DFT results

| compound | symmetry | system | functional | remark | result |
|---|---|---|---|---|---|
| ScCu4P2 (11-20) | R-3m, #166 | film thickness 3.9 Å | LDA | - | work function 4.7 eV |
| HfNb2Se6 | - | Sb_Nb in a sheet, substituted fraction x = 1/6 | r²SCAN | - | substitution energy 2.2 eV |
| In2CdGeSe4 | I-42m, #121 | - | rev-vdW-DF2 | - | formation energy -0.4 eV/atom |
| InCr4NiSe8 | I-4m2, #119 | - | PBEsol | doubtful | density of states within about 0.4 eV of the Fermi level 0.413 states/eV per atom; spin polarisation near the Fermi level 67.64 %; largest spin moment on one atom 2.843 μB |
| ordered Mg0.4Cd0.6Te (11-20) | R3m, #160 | film thickness 4.6 Å | PBEsol+D3 | doubtful: it includes the strain energy of another functional's geometry | surface energy 0.4 J/m2 |
| Cr2Ti3CN4 | R3m, #160 | - | r²SCAN | - | density of states within about 0.4 eV of the Fermi level 0.307 states/eV per atom; spin polarisation near the Fermi level -3.17 %; largest spin moment on one atom 2.444 μB |
| MgSnGe2O6 | R3 | Ga substituting for Ge (site 2 of 2), 1 in 8 | HSE06 | doubtful: it includes the strain energy of another functional's geometry | substitution energy 1.3 eV |
| Ca5Zn4Ga (101) | P4/mmm, #123 | film thickness 10.6 Å | SG4 | doubtful: it includes the strain energy of another functional's geometry | surface energy 0.9 J/m2 |
| Cs2TlCl5 | I4mm, #107 | - | r²SCAN | - | hole mass (harmonic mean over directions) 2.322 m_e |
| Fe2Ge | - | (110) film, about 11 Å thick | LDA | - | magnetic moment 1.5 μB/atom |
| Ag4Sn | I4/m, #87 | - | PBEsol+D3 | - | density of states within about 0.4 eV of the Fermi level 0.282 states/eV per atom |
| SrZnGa3 | Fmm2, #42 | - | PBEsol | - | elastic Debye temperature 284.6 K |
| GaB4P4Sb | I-4 | Si substituting for P, 1 in 16 | MACE-MPA-0 (machine-learned potential) | - | substitution energy 0.7 eV |
| Cr4Al (110) | I4/m, #87 | film thickness 18.1 Å | r²SCAN | doubtful: it includes the strain energy of another functional's geometry | surface energy 3.7 J/m2 |
| AlB2-type ScZn2 | - | - | PET-OMAD-S (machine-learned potential) | - | shear modulus (Hill average) 52.57 GPa; Young's modulus (Hill average) 129.8 GPa; elastic constant C11 181.6 GPa; elastic constant C12 50.48 GPa; elastic constant C13 43.34 GPa; elastic constant C33 114.6 GPa |
| TaSe2H | R3m, #160 | isolated sheet, 1 layer thick | HSE12s | - | calculated smallest direct gap 3.312 eV |
| Ag7Te3Se | Cm, #8 | - | OFR2 | - | density of states within about 0.4 eV of the Fermi level 0.357 states/eV per atom |
| Na5H4F (100) | C2/m, #12 | film thickness 9.7 Å | HISS | doubtful: it includes the strain energy of another functional's geometry | surface energy 0.8 J/m2 |
| HfAgZn14 | Amm2 | neutral Zn vacancy (next to 1 Ag, 1 Hf and 12 Zn), 32-atom cell, from the pure elements | OFR2 | doubtful: it includes the strain energy of another functional's geometry | formation energy 0.7 eV |
| SnTeS4 | P2/m, #10 | isolated sheet, 1 layer thick | PBEsol+D3(BJ) | - | calculated smallest direct gap 1.145 eV |
| Sc2CrF8 (110) | C2/m, #12 | film thickness 15.3 Å | PBEsol | - | magnetic moment 0.4 μB/atom |
| ordered GaSe0.5S0.5 | - | Se_Ga^0 (next to 1 Ga, 1 S and 2 Se) in a sheet, cell size N_atoms = 32 | r2SCAN+D3(BJ)-ATM | - | net spin moment of the cell 1 μB; largest spin moment on one atom 0.386 μB |
| Cu2CdGeS3Te | Cm, #8 | Pb_Cu, substituted fraction x = 1/8 | LDA | doubtful: it includes the strain energy of another functional's geometry | substitution energy 1.2 eV |
| In4Se3S | P-3m1 | neutral S vacancy, 48-atom cell, from the pure elements | r2SCAN+rVV10 | - | formation energy 2.9 eV |